DFT results

## Cu2MgSiS4 (space group Pc)
HSE12s results
CBM effective mass: 0.26 m_e